With optB88-vdW//rev-vdW-DF2, we obtain for the reaction Ru(CH2CHCHCH2)(PhEt)* + O* → Ru(CH2CHCHCH2)* + cyclo[C(CH2CH3)CH(O)CHCHCHCH]* on Ru(10-15) precovered with 5.9 O per nm² (1.69 nm² cell, PhEt: ethylbenzene) (remark: the same calculation in rev-vdW-DF2 missed its lab check on clean surfaces' barriers; the layer rearranges into a higher form than its reference, and a lower one may exist; the search may have missed a lower arrangement of the layer; the clean surface's value is doubtful; only an estimate, as no saddle converged; the clean surface's cell may differ in width; it binds differently on the clean surface) an energy of the transition state less that on the clean surface, both relative to the gas of 0.34 eV.
Calculations on PH3 on fluorinated α-Al2O3(0001) with 5.1 nm⁻² terminal F and 5.1 nm⁻² bridging F (coverage 0.73 × 10¹⁴ cm⁻², molecular state) with r2SCAN+rVV10 (remark: not checked against measurements) yield an adsorption energy (negative if bound) of -0.75 eV.